Q: What does r²SCAN give for Ag2SnAsP [P2/m] (1 + 1 superlattice)?
A: The average distance between P and its 7 nearest neighbours is 2.734 Å and the average distance between As and its 7 nearest neighbours is 2.767 Å.